Task: estimate the HSE06 hybrid DFT result for Si on Hf's site near the interface of HfO2 on Si(001) (6.2 Å into the amorphous HfO2 from interface 1, the upper (001) face of Si against HfO2, at a site bonded to 6 O, Fermi level at the VBM of Si, against Si and hcp Hf) (remark: one site in one model; not converged with the cell's size; a hybrid's energy for a metal is a doubtful reference; not checked against measurements).
Answer: formation energy for a defect charge of 0 1.63 eV

Task: estimate the rev-vdW-DF2 result for Ni(CH3C(O)CHC(CH2)O)(acac) adsorbed on Ni/Si-terminated NiSi(010) (axes b < a < c) (acac: acetylacetonate) (remark: this method missed its lab check).
Answer: formation energy (reference phases: Ni(s), CH4(g), H2O(g), H2(g)) 7.32 eV